Calculated properties

When AlGa3Cu12(111) surface [Im-3m] is calculated with RPBE (remark: on (111), next to Al and Cu), the DFT-RPBE energy of side-by-side H2 dissociation products is 0.44 eV.

We ran RPBE on Ga38As33(10-10) surface [P31m] (remark: on the Ga6As5 side of (10−10), next to As and Ga) and found that its DFT-RPBE energy of side-by-side H2 dissociation products is -0.31 eV.

We ran RPBE on Ga2Ni3GeSi3(0001) surface [P3m1] (remark: on the Si side of (0001), next to Ni and Si) and found that its DFT-RPBE energy of side-by-side H2 dissociation products is 0.08 eV.

We ran RPBE on PtNiSi2(111) surface [P21/m] (remark: on (111), nearest to Ni and Si) and found that its DFT-RPBE energy of side-by-side H2 dissociation products is -0.31 eV.

When GaInPtYb(001) surface [Pnma] is calculated with RPBE (remark: on (001), next to Ga, In and Yb), the DFT-RPBE energy of side-by-side H2 dissociation products is -0.01 eV.

When L12 Cu3Pd(111) surface is calculated with RPBE (remark: on (111), next to Cu and Pd), the DFT-RPBE energy of side-by-side H2 dissociation products is -0.28 eV.

We ran RPBE on Ba20OTe19(001) surface [P-1] (remark: on (001), next to Ba and O) and found that its DFT-RPBE energy of side-by-side H2 dissociation products is -0.34 eV.

We ran RPBE on Zn3Co(112) surface [I4/mmm] (remark: on (112), next to Co) and found that its DFT-RPBE energy of side-by-side H2 dissociation products is -0.45 eV.

We ran RPBE on NiLaGe3(100) surface [I4mm] (remark: on (100), next to La and Ni) and found that its DFT-RPBE energy of side-by-side H2 dissociation products is 0.42 eV.